| crystal | case | functional | shortest bismuth–hydroxide bond length [Å] | largest Bi–O(hydroxido) bond distance [Å] |
|---|---|---|---|---|
| [Bi(OH)4]⁻(aq) | sawhorse structure, 2S + 1 = 1 | B3LYP-D4/C-PCM with no outer waters | 2.168 | 2.313 |